According to EAM (force field), FeCoPtNi (space group Pmmm, no. 47) has an average volume per atom of 11.7 Å³ per atom. At the DFT (PBEsol) level, W$_{2}$CrO$_{9}$ (space group P$\bar{3}$m1, no. 164) (at the lattice parameters of W$_{2}$MoO$_{9}$) shows a density of states within about 0.4 eV of the Fermi energy of 0.434 states/eV per atom.